Calculated properties

HfZnS$_{2}$O [Cc] by r²SCAN => average distance from O to its 4 nearest neighbors 2.311 Å, average distance from S to its 4 nearest neighbors 2.580 Å
Mg$_{4}$SO$_{3}$ [Amm2] by r²SCAN => average distance from O to its 4 nearest neighbors 2.021 Å
Cu2Al2SO3 [Pm] by r²SCAN => average distance from O to its 4 nearest neighbors 1.958 Å, average distance from S to its 4 nearest neighbors 2.334 Å
Zn$_{2}$SO [Pm] by HSE06 => average distance from O to its 4 nearest neighbors 2.021 Å, average distance from S to its 4 nearest neighbors 2.320 Å
Rb2Na4Ag2SO3 [Pm] by r²SCAN => average distance from O to its 4 nearest neighbors 2.238 Å, average distance from S to its 4 nearest neighbors 2.570 Å